DFT results

According to HSE06 on r²SCAN+rVV10 geometries, wurtzite GaN with La on 16.7% of the cation sites ((0001) film at +1% biaxial strain, one quasi-random Ga40La8N48 cell, lowest unconstrained path found for polarization reversal in 48 formula units) (remark: not checked against measurements) has a polarisation switching barrier of 56.4 meV per formula unit.

According to HSE06 on r²SCAN+rVV10 geometries, polar orthorhombic (Pca21) HfO2 with Si on 6.25% of the cation sites ((111) film, +1% biaxial strain, Hf30Si2O64 SQS cell, homogeneous polarization switching with polar and spacer layers interchanged) (remark: not checked against measurements; may be too low, as this method's own top may lie elsewhere) has a polarisation switching barrier of 2.4 meV per formula unit.

At the DFT (PBEsol) level, orthorhombic (oIII, Pca2_1) Hf0.75Zr0.25O2 with 3.12% of its oxygen sites left vacant without charge compensation (zero pressure, single Hf24Zr8O62 SQS realization, lowest switching path found with all atoms free to move independently, 32 f.u.) (remark: not checked against measurements; a path that begins at a vacancy wasn't tried) shows a polarisation switching barrier of 53.6 meV per formula unit.

According to DFT-LDA, polar orthorhombic (Pca21) HfO2 with Sc on 12.5% of the cation sites and Nb on 12.5% of the cation sites (stress-free, one quasi-random Hf24Sc4Nb4O64 cell, uniform polarization reversal with oxygen crossing the cation planes, through Pbcm) (remark: not checked against measurements) has a polarisation switching barrier of 146.1 meV per formula unit, a ΔE between final and initial polarization states, E_final − E_initial, with dopants kept on their original sites of 1.0 meV per formula unit and a ferroelectric polarization P_s along c, half of the total reversal 2P_s of 66.9 μC/cm².

According to r2SCAN meta-GGA, polar orthorhombic (Pca21) Hf0.5Zr0.5O2 with Pb on 3.12% of the cation sites and compensating vacancies on 1.56% of the O sites (stress-free, one quasi-random Zr16Hf15PbO63 cell, lowest unconstrained path found for polarization reversal in 32 formula units) (remark: not checked against measurements; the saddle is unconfirmed) has a polarisation switching barrier of 47.3 meV per formula unit.

According to HSE06 on r²SCAN+rVV10 geometries, wurtzite AlN with 16.7% La on the cation sublattice ((0001) film, ε_xx = ε_yy = -2%, single SQS cell (Al40La8N48), lowest unconstrained switching pathway found, 48 f.u. switched) (remark: not checked against measurements) has a polarisation switching barrier of 39.5 meV per formula unit.

At the DFT-LDA level, orthorhombic (oIII, Pca2_1) Hf0.25Zr0.75O2 with 3.12% of its oxygen sites left vacant without charge compensation (zero stress, single Zr24Hf8O62 SQS, homogeneous polarization switching via the tetragonal phase) (remark: not checked against measurements) shows a polarisation switching barrier of 50.0 meV per formula unit, a ΔE between final and initial polarization states, E_final − E_initial, with dopants kept on their original sites of 0.6 meV per formula unit and a ferroelectric polarization P_s along c, half of the total reversal 2P_s of 58.8 μC/cm².

At the DFT-LDA level, orthorhombic Pca2₁ HfO2 ((001) film, biaxial strain ε = -1%, uniform switching, oxygen passing through the cation planes via the Pbcm structure) (remark: not checked against measurements) shows a polarisation switching barrier of 172.0 meV per formula unit and a ferroelectric polarization P_s along c, half of the total reversal 2P_s of 67.2 μC/cm².

According to DFT (PBEsol), wurtzite Al0.75Sc0.25N with 16.7% In on the cation sublattice (zero pressure, single Al28Sc12In8N48 SQS realization, lowest switching path found with all atoms free to move independently, 48 f.u.) (remark: not checked against measurements) has a polarisation switching barrier of 72.9 meV per formula unit.

At the DFT (PBEsol) level, polar orthorhombic (Pca21) Hf0.5Zr0.5O2 with Y on 6.25% of the cation sites and compensating vacancies on 1.56% of the O sites ((111) film, -2% biaxial strain, Hf15Zr15Y2O63 SQS cell, homogeneous polarization switching via the tetragonal phase) (remark: not checked against measurements) shows a polarisation switching barrier of 41.2 meV per formula unit, a ΔE between final and initial polarization states, E_final − E_initial, with dopants kept on their original sites of 18.3 meV per formula unit and a ferroelectric polarization P_s along c, half of the total reversal 2P_s of 52.2 μC/cm².

At the DFT (PBEsol) level, polar orthorhombic (Pca21) ZrO2 with Ti on 6.25% of the cation sites ((111) film, ε_xx = ε_yy = +2%, single SQS cell (Zr30Ti2O64), lowest unconstrained switching pathway found, 32 f.u. switched) (remark: not checked against measurements) shows a polarisation switching barrier of 14.1 meV per formula unit.

At the r2SCAN meta-GGA level, wurtzite AlN with 33.3% Dy on the cation sublattice (cell relaxed to zero stress, single Al32Dy16N48 SQS, all units switched together via the layered hexagonal phase) (remark: not checked against measurements) shows a polarisation switching barrier of 232.1 meV per formula unit, a ΔE between final and initial polarization states, E_final − E_initial, with dopants kept on their original sites of 2.1 meV per formula unit and a ferroelectric polarization P_s along c, half of the total reversal 2P_s of 107.7 μC/cm².